First-principles data

Formula, Symmetry, System, Functional, Remark, Result
Ti, "P63/mmc, hexagonal", "Ar–vacancy complex, Ar coordinated by 12 Ti", PBEsol on rescaled r2SCAN geometries, not checked against measurements, "ZPE-uncorrected E_bind(Ar_i–vacancy) with attraction taken as positive 2.43 eV; trapping energy of interstitial argon at the vacancy (positive if trapping is favourable, including r2SCAN zero-point energy) 2.47 eV"
TiAlN2, "I41/amd, tetragonal", "V_N–Ar complex, Ar with 3 Al + 3 Ti + 10 N neighbours", r2SCAN+rVV10 on rescaled r2SCAN geometries, "not checked against measurements; the small cell strains the interstitial, raising its energy", "ZPE-uncorrected E_bind(Ar_i–vacancy) with attraction taken as positive 6.09 eV; trapping energy of interstitial argon at the vacancy (positive if trapping is favourable, including r2SCAN zero-point energy) 6.09 eV"
W, Im-3m, "Ar trapped at a vacancy, Ar next to 14 W", r2SCAN, "not checked against measurements; the small cell strains the interstitial, raising its energy", "ZPE-uncorrected E_bind(Ar_i–vacancy) with attraction taken as positive 8.94 eV; E_b of interstitial Ar to the vacancy (with ZPE, E_b > 0 for attraction) 8.99 eV"
MoN, "Pnma, orthorhombic", "V_Mo–Ar complex, Ar coordinated by 6 N and 8 Mo", PBEsol on rescaled r2SCAN geometries, "not checked against measurements; the small cell strains the interstitial, raising its energy", "ZPE-uncorrected E_bind(Ar_i–vacancy) with attraction taken as positive 5.51 eV; trapping energy of interstitial argon at the vacancy (positive if trapping is favourable, including r2SCAN zero-point energy) 5.50 eV"